[PBEsol] SnSi₄Ge₅ (Cm): lattice parameter a = 6.912 Å, b-axis lattice constant = 3.990 Å, unit cell dimension c = 16.53 Å
[PET-OMat-S+D3(BJ) (machine-learned potential)] Ga₂TeSe (P3m1), freestanding sheet, 1 layer thick: heat of formation = -0.3 eV/atom
[PBE+D3(BJ)] CdI2-type MgBr₂ (P-3m1), freestanding sheet, 4L: mean distance to the closest neighbouring atom = 2.671 Å, thickness t measured between outermost atomic centres = 21.82 Å, average layer-to-layer distance = 6.264 Å
[r2SCAN+D3(BJ)] MoReS3Se (Pm), sheet, 2 layers: mean distance to the closest neighbouring atom = 2.400 Å, thickness t measured between outermost atomic centres = 9.622 Å, average layer-to-layer distance = 6.253 Å
[MACE-MPA-0 (machine-learned potential)] bcc Fe (Im-3m), (110) surface, 7.9 Å film: surface energy = 2.4 J/m^2; vs experiment: Fe (bcc, Im-3m): mean surface energy = 2.1 J/m²
[LDA] Ga₅PAs₄ (11-20) (R3m), t_film = 8.1 Å: electron affinity (EA) = 4.1 eV
[PBE] Zr4CN3 (Pmmm): lattice parameter a = 3.274 Å, b-axis lattice constant = 4.617 Å, unit cell dimension c = 6.542 Å
[PET-OMAD-S (machine-learned potential)] InGaAlSb3 (P1), neutral In vacancy (site 2 of 2), 24-atom cell, from the pure elements: formation enthalpy = 2.2 eV